Simulation summary

| crystal | space group | case | method | remark | result | measured |
|---|---|---|---|---|---|---|
| Sr₃AlO | No. 221 | - | DFT (PBEsol) | - | a 5.110 Å; density 3.806 g/cm3; average nearest-neighbor distance ⟨dNN⟩ 2.767 Å; average distance between Al and its 12 nearest neighbours 3.613 Å | - |
| Cs₂PtCl₂Br₂ | No. 25 | - | DFT (PBEsol) | - | softest optical mode frequency at q = 0 (negative if unstable) 50.09 cm^-1; mean electronic dielectric constant ε∞ 2.874; mean long-wavelength refractive index 1.695 | - |
| Li₂In₂SeS₃ | No. 5 | - | optB88-vdW | - | harmonic mean of the directional hole effective masses 0.573 m_e | - |
| Ga₃In₂Bi₅ | No. 119 | - | r2SCAN+SOC | - | V/N 35.1 Å3/atom | - |
| MgCd2Zn5S8 | P3m1 | on the lattice of MgCd2Zn5Se8 | HSE06 hybrid DFT | - | computed lowest direct band-gap energy E_dir 2.341 eV | - |
| ScRuCo₂C | No. 123 | +2% (001) biaxial strain, out-of-plane dimension fixed | optB88-vdW | - | magnetization M 0.20 Bohr magnetons per atom | - |
| 2H delafossite AgAlO₂ | - | +3% uniaxial strain parallel to [0001] | DFT-LDA | - | computed band-gap energy 1.36 eV | unstrained AgAlO2 (β, cristobalite type): band gap = 2.83 eV |
| ScIrAg₆ | No. 225 | in the unit cell of ScIrRh₆ | vdW-DF-C09 | doubtful | D(E) averaged from about 0.2 eV below to about 0.2 eV above EF 0.498 states/eV per atom | - |
| Hg₅SSe₃Te | No. 160 | - | r2SCAN+rVV10 | - | V/N 29.4 Å3/atom | - |
| Hf₄RhCd | No. 123 | - | rev-vdW-DF2 | - | E_form -0.42 eV atom⁻¹ | - |
| V₂MoCu | No. 129 | - | DFT-LDA | - | D(E) averaged from about 0.2 eV below to about 0.2 eV above EF 0.666 states/eV per atom | - |
| Ru₂NiAl₃ | No. 65 | - | DFT (PBEsol) | - | electron-phonon resistivity at 300 K 5.2 micro-ohm cm | - |
| Ti₂Pt₃Ga | No. 123 | - | DFT (PBEsol) | - | softest optical mode frequency at q = 0 (negative if unstable) 68.36 cm^-1 | - |
| TiVWN₃ | No. 174 | - | HSE06 hybrid DFT | - | D(E) averaged from about 0.2 eV below to about 0.2 eV above EF 0.048 states/eV per atom | - |
| NaGaAs | No. 12 | - | DFT-LDA | - | softest optical mode frequency at q = 0 (negative if unstable) 77.64 cm^-1 | - |
| HgZnSSe | No. 156 | +1% (0001) biaxial strain | r2SCAN meta-GGA | without LO-TO splitting | maximum zone-center phonon frequency (no LO-TO splitting) 270 cm^-1 | - |
| BaMgAg₂Au | No. 44 | - | DFT (PBEsol) | - | softest optical mode frequency at q = 0 (negative if unstable) 62.65 cm^-1; electron-phonon coupling constant λ 0.329; electron mean free path λ (300 K) 9.837 nm | - |
| MgCd₃S₄ | No. 215 | - | PET-OMAD-S (machine-learned potential) | - | V/N 24.2 Å3/atom | - |
| BeSO₄ | No. 82 | - | GLLB-SC | - | computed lowest direct band-gap energy E_dir 11.48 eV | - |
| Zn₆S₅Te | No. 8 | - | HSE06 hybrid DFT | - | E_form -0.87 eV atom⁻¹ | - |
| Ba2PdAuP2 | P-6m2 | at 2 GPa | rev-vdW-DF2 | without LO-TO splitting | maximum zone-center phonon frequency (no LO-TO splitting) 262 cm^-1 | - |
| Ir₂CoAl₄ | No. 166 | - | PBEsol+DMFT | - | maximum dynamically screened moment of a d shell in the paramagnetic state 0.238 μB; max. instantaneous d moment 1.363 μB; quasiparticle mass enhancement factor m*/mb 1.206 | - |
| CsRbCa₂Bi₂ | No. 99 | - | DFT-LDA | - | V/N 40.5 Å3/atom | - |
| GeTe2 | I4/mcm | - | DFT (PBEsol) | - | maximum zone-centre phonon frequency ω_max of the modelled cell 153.6 cm^-1 | - |
| GaGeTe | No. 12 | - | r2SCAN+rVV10+SOC | - | V/N 27.7 Å3/atom | - |
| InGaSSe₂ | No. 9 | - | SevenNet-0+D3(BJ) (machine-learned potential) | - | bulk modulus 33 GPa | - |
| Rb2NaLiZn2O4 | Cm | - | DFT-LDA | doubtful: it includes the strain energy of another functional's geometry | mixing energy relative to RbLiZnO₂ and RbNaZnO₂ in the C2/m structure 19.89 meV atom⁻¹ | - |
| rock-salt ZnO | Fm-3m | -1.5% uniaxial strain along [111], other dimensions held | DFT (PBEsol) | - | computed band-gap energy 0.87 eV | unstrained ZnO (wurtzite, P63mc): band gap = 3.4 eV (300 K) |
| MgPt₅As | No. 123 | - | DFT (PBEsol) | - | softest optical mode frequency at q = 0 (negative if unstable) 75.32 cm^-1 | - |
| ZnAl₂SnO₆ | No. 164 | +2.4% (0001) biaxial strain, out-of-plane dimension fixed | MACE-MPA-0+D3(BJ) (machine-learned potential) | - | energy difference ΔE with respect to the unstrained lattice 15.31 meV atom⁻¹; ⟨σ∥⟩ (tension positive) 8.637 GPa | - |
| RuRh₂Ga₃ | No. 123 | - | r2SCAN meta-GGA | - | computed band-gap energy 0.00 eV | - |
| Ag₂AlBO₄ | No. 82 | - | DFT (PBEsol) | - | bulk modulus 159 GPa | - |